gaseous Fe(C2Me2)(CO)4⁺, doublet, cation of: (2-butyne)tetracarbonyliron
functional: ωB97X-D3(BJ)
shortest centre–ligand Fe–C bond distance: 1.868 Å
longest Fe–C distance from the central atom to a ligand: 2.362 Å
minimum C-Fe-C angle: 91 degrees
maximum C-Fe-C angle: 172 degrees
smallest C-Fe-C2Me2 angle: 87 degrees
largest C-Fe-C2Me2 angle: 157 degrees